Computed values

Compound; Space group; Functional; ΔE_f [eV/atom]
hexagonal Ba2LiAuAs2; P-6m2; HSE06; -1.08